First-principles data

a-InGaZnO4 model prepared by cooling at 270 K/ps, In atom (bonded to 4 O; 3.71 Å from the defect) at an O vacancy (charge +2; the missing O was bonded to 1 In, 2 Ga and 1 Zn; nearest metals Ga at 2.1 Å, In at 2.2 Å, Ga at 2.3 Å, Zn at 2.4 Å and Ga at 3.6 Å)
functional: LAK on r2SCAN geometries
remark: such values missed their lab check, which had only other elements; a learned potential made the glass
¹¹⁵In quadrupolar coupling constant C_Q: 211 MHz